DFT results

ensemble Monte Carlo (on r2SCAN's valleys corrected by HSE06, with an input set by hand) gives Hg₂ZnS₃ [Cmc2₁] (bands: hse06, direction: fastest, kelvin: 300, field: 100, length: 50, deformation: 3) (remark: with an input chosen by hand) a maximum drift velocity of electrons of 1.71 10⁷ cm/s, a field at which electrons reach 90% of their maximum velocity of 28 kV/cm, a field at the electrons' peak velocity of 39 kV/cm, a fall of the electrons' velocity between the field of its maximum and twice that field of 25 %, a drift velocity of electrons at 100 kV/cm of 1.08 10⁷ cm/s and a mean energy of electrons at 100 kV/cm of 0.820 eV.
ensemble Monte Carlo (on r2SCAN's valleys corrected by HSE06) gives ZnIn₂SnP₄ [I4̄] (bands: hse06, direction: fastest, kelvin: 300, field: 100, length: 50) a maximum drift velocity of electrons of 2.02 10⁷ cm/s, a field at which electrons reach 90% of their maximum velocity of 7.3 kV/cm, a fall of the electrons' velocity between the field of its maximum and twice that field of 17 %, a drift velocity of electrons at 100 kV/cm of 0.92 10⁷ cm/s, a mean energy of electrons at 100 kV/cm of 0.628 eV and a mean velocity of electrons over their first 50 nm at 100 kV/cm of 4.13 10⁷ cm/s.
ensemble Monte Carlo (on r2SCAN's valleys corrected by HSE06) predicts that LiCd₂GaS₄ [I4̄2m] has a maximum drift velocity of electrons of 1.74 10⁷ cm/s, a mean velocity of electrons over their first 50 nm at 100 kV/cm of 1.60 10⁷ cm/s and a drift velocity of electrons at 100 kV/cm of 1.73 10⁷ cm/s.
ensemble Monte Carlo (on r2SCAN's valleys corrected by HSE06) gives InVO4 [Cmcm] a maximum drift velocity of electrons of 0.62 10⁷ cm/s, a field at which electrons reach 90% of their maximum velocity of 1200 kV/cm, an electron mobility along the field by Monte Carlo of 14 cm²/(V s), a mean energy of electrons at 300 kV/cm of 0.060 eV, a mean velocity of electrons over their first 50 nm at 300 kV/cm of 0.30 10⁷ cm/s and a drift velocity of electrons at 300 kV/cm of 0.30 10⁷ cm/s.
ensemble Monte Carlo (on r2SCAN's valleys corrected by HSE06, with an input set by hand) predicts that wolframite-type InNbO₄ (bands: hse06, direction: fastest, kelvin: 300, field: 300, length: 50, height: 0.6) (remark: with an input chosen by hand, with couplings borrowed from higher states) has a maximum drift velocity of electrons of 1.27 10⁷ cm/s, a field at which electrons reach 90% of their maximum velocity of 1100 kV/cm, a fall of the electrons' velocity between the field of its maximum and twice that field of 20 %, a drift velocity of electrons at 300 kV/cm of 0.64 10⁷ cm/s, a mean energy of electrons at 300 kV/cm of 0.055 eV and a mean velocity of electrons over their first 50 nm at 300 kV/cm of 0.63 10⁷ cm/s.
ensemble Monte Carlo (on r2SCAN's valleys corrected by HSE06) gives BaZn₂O₃ [Immm] a maximum drift velocity of electrons of 1.88 10⁷ cm/s, a field at which electrons reach 90% of their maximum velocity of 300 kV/cm, an electron mobility along the field by Monte Carlo of 130 cm²/(V s), a mean energy of electrons at 300 kV/cm of 0.153 eV, a mean velocity of electrons over their first 50 nm at 300 kV/cm of 1.63 10⁷ cm/s and a drift velocity of electrons at 300 kV/cm of 1.70 10⁷ cm/s.
ensemble Monte Carlo (on r2SCAN's valleys corrected by HSE06, with an input set by hand) gives spinel CdSc₂S₄ (bands: hse06, direction: fastest, kelvin: 300, field: 100, length: 50, deformation: 3) (remark: with an input chosen by hand) a maximum drift velocity of electrons of 1.552 10⁷ cm/s, a field at which electrons reach 90% of their maximum velocity of 120 kV/cm, a field at the electrons' peak velocity of 160 kV/cm, a fall of the electrons' velocity between the field of its maximum and twice that field of 26 %, a drift velocity of electrons at 100 kV/cm of 1.27 10⁷ cm/s and a mean energy of electrons at 100 kV/cm of 0.103 eV.
ensemble Monte Carlo (on r2SCAN's valleys corrected by HSE06, with an input set by hand) gives AuAlTe2 [Ibam] (bands: hse06, direction: fastest, kelvin: 300, field: 100, length: 50, screening: 0.00405) (remark: with an input chosen by hand) a maximum drift velocity of electrons of 0.76 10⁷ cm/s, a field at which electrons reach 90% of their maximum velocity of 5.4 kV/cm, a field at the electrons' peak velocity of 8.9 kV/cm, a fall of the electrons' velocity between the field of its maximum and twice that field of 23 %, a drift velocity of electrons at 100 kV/cm of 0.26 10⁷ cm/s and a mean energy of electrons at 100 kV/cm of 0.601 eV.
ensemble Monte Carlo (on r2SCAN's valleys corrected by HSE06) predicts that BaSrInSbO₆ [F4̄3m] (remark: with imaginary phonons left out) has a maximum drift velocity of electrons of 2.40 10⁷ cm/s, a field at which electrons reach 90% of their maximum velocity of 280 kV/cm, an electron mobility along the field by Monte Carlo of 130 cm²/(V s), a field at the electrons' peak velocity of 360 kV/cm, a mean energy of electrons at 300 kV/cm of 0.397 eV and a mean velocity of electrons over their first 50 nm at 300 kV/cm of 2.09 10⁷ cm/s.
ensemble Monte Carlo (on r2SCAN's valleys corrected by HSE06) predicts that ZnAlAsSe [Pmn21] (bands: hse06, direction: fastest, kelvin: 300, field: 100, length: 50) has a maximum drift velocity of electrons of 1.12 10⁷ cm/s, a field at which electrons reach 90% of their maximum velocity of 14 kV/cm, a fall of the electrons' velocity between the field of its maximum and twice that field of 9 %, a drift velocity of electrons at 100 kV/cm of 1.08 10⁷ cm/s, a mean energy of electrons at 100 kV/cm of 0.355 eV and a mean velocity of electrons over their first 50 nm at 100 kV/cm of 2.20 10⁷ cm/s.
ensemble Monte Carlo (on r2SCAN's valleys corrected by HSE06) gives YGaN₂ [Pna2₁] (bands: hse06, direction: fastest, kelvin: 300, field: 100, length: 50) a maximum drift velocity of electrons of 1.68 10⁷ cm/s, a field at which electrons reach 90% of their maximum velocity of 130 kV/cm, a field at the electrons' peak velocity of 210 kV/cm, a fall of the electrons' velocity between the field of its maximum and twice that field of 31 %, a drift velocity of electrons at 100 kV/cm of 1.39 10⁷ cm/s and a mean energy of electrons at 100 kV/cm of 0.070 eV.
ensemble Monte Carlo (on r2SCAN's valleys corrected by HSE06) predicts that SrMg₂As₂ [P3̄m1] has a maximum drift velocity of electrons of 1.14 10⁷ cm/s, a field at which electrons reach 90% of their maximum velocity of 91 kV/cm, an electron mobility along the field by Monte Carlo of 150 cm²/(V s), a mean energy of electrons at 100 kV/cm of 0.152 eV, a mean velocity of electrons over their first 50 nm at 100 kV/cm of 1.06 10⁷ cm/s and a drift velocity of electrons at 100 kV/cm of 1.08 10⁷ cm/s.
ensemble Monte Carlo (on r2SCAN's valleys corrected by HSE06) gives ordered Sr₀.₂₅Ca₀.₇₅O [Cmmm] (bands: hse06, direction: fastest, kelvin: 300, field: 300, length: 50) a maximum drift velocity of electrons of 1.66 10⁷ cm/s, a field at which electrons reach 90% of their maximum velocity of 800 kV/cm, a field at the electrons' peak velocity of 1000 kV/cm, a drift velocity of electrons at 300 kV/cm of 0.85 10⁷ cm/s, a mean energy of electrons at 300 kV/cm of 0.056 eV and a mean velocity of electrons over their first 50 nm at 300 kV/cm of 0.834 10⁷ cm/s.
ensemble Monte Carlo (on r2SCAN's valleys corrected by HSE06, with an input set by hand) gives HgBeTe₂ [I4̄2d] (bands: hse06, direction: fastest, kelvin: 300, field: 100, length: 50, height: 0.6) (remark: with an input chosen by hand) a maximum drift velocity of electrons of 1.28 10⁷ cm/s, a field at which electrons reach 90% of their maximum velocity of 15 kV/cm, a field at the electrons' peak velocity of 19 kV/cm, a fall of the electrons' velocity between the field of its maximum and twice that field of 25 %, a drift velocity of electrons at 100 kV/cm of 0.80 10⁷ cm/s and a mean energy of electrons at 100 kV/cm of 0.707 eV.
ensemble Monte Carlo (on r2SCAN's valleys corrected by HSE06, with an input set by hand) gives Mg2Zn3SeS4 [I-4m2] (bands: hse06, direction: fastest, kelvin: 300, field: 100, length: 50, screening: 0.0904) (remark: with an input chosen by hand) a maximum drift velocity of electrons of 1.79 10⁷ cm/s, a field at which electrons reach 90% of their maximum velocity of 82 kV/cm, a field at the electrons' peak velocity of 110 kV/cm, a fall of the electrons' velocity between the field of its maximum and twice that field of 31 %, a drift velocity of electrons at 100 kV/cm of 1.78 10⁷ cm/s and a mean energy of electrons at 100 kV/cm of 0.257 eV.
ensemble Monte Carlo (on r2SCAN's valleys corrected by HSE06, with an input set by hand) gives K2ZnTe2 [Ibam] (bands: hse06, direction: fastest, kelvin: 300, field: 100, length: 50, screening: 0.0204) (remark: with an input chosen by hand) a maximum drift velocity of electrons of 0.33 10⁷ cm/s, a field at which electrons reach 90% of their maximum velocity of 64 kV/cm, a fall of the electrons' velocity between the field of its maximum and twice that field of 12 %, a drift velocity of electrons at 100 kV/cm of 0.33 10⁷ cm/s, a mean energy of electrons at 100 kV/cm of 0.108 eV and a mean velocity of electrons over their first 50 nm at 100 kV/cm of 0.35 10⁷ cm/s.
ensemble Monte Carlo (on r2SCAN's valleys corrected by HSE06, with an input set by hand) gives AgZn2BO4 [I-42m] (bands: hse06, direction: fastest, kelvin: 300, field: 100, length: 50, deformation: 2.0) (remark: with an input chosen by hand) a maximum drift velocity of electrons of 2.32 10⁷ cm/s, a field at which electrons reach 90% of their maximum velocity of 320 kV/cm, a drift velocity of electrons at 100 kV/cm of 1.09 10⁷ cm/s, a mean energy of electrons at 100 kV/cm of 0.059 eV, a mean velocity of electrons over their first 50 nm at 100 kV/cm of 1.03 10⁷ cm/s and an electron mobility along the field by Monte Carlo of 190 cm²/(V s).
ensemble Monte Carlo (on r2SCAN's valleys corrected by HSE06) gives CaIn2O4 [Fd-3m] (remark: still rising where the simulation ends) a maximum drift velocity of electrons of 2.32 10⁷ cm/s.